Computed values

compound & space group & functional & computed band gap with spin-orbit coupling [eV] \\
\hline
Ca15PoS14 & No. 71 & hybrid DFT (HSE06) & 1.76 \\